Simulation summary

Na2TaN2 (P-3m1) | r²SCAN | density ρ 5.58 g/cm³ | energy relative to competing phases 63 meV atom⁻¹ | energy of cohesion 4.77 eV/atom | N(E_F) 0.22 per eV per atom
NaLaRhH6 (F-43m) | r2SCAN+rVV10 | density ρ 4.67 g/cm³ | energy relative to competing phases -5 meV atom⁻¹ | energy of cohesion 3.35 eV/atom | N(E_F) 0.16 per eV per atom
Nowotny–Juza lithium zinc phosphide | vdW-DF3-opt2 | density ρ 3.69 g/cm³ | energy relative to competing phases -129 meV atom⁻¹
PbCdOCl2 (P2_1/c) | r²SCAN | density ρ 5.88 g/cm³ | energy relative to competing phases 1 meV atom⁻¹ | energy of cohesion 3.25 eV/atom